Simulation summary

Crystal & Symmetry & System & Method & Adsorption energy of C by r2SCAN [eV] & Adsorption energy of CH3 by r2SCAN [eV] & Adsorption energy of C less that of CH3 by r2SCAN [eV] \\
\hline
Mn-Co-Ga compound Mn$_3$Co$_4$Ga & I4/mmm & (001)-oriented surface & DFT-r2SCAN & 0.929 & 0.44 & 0.49 \\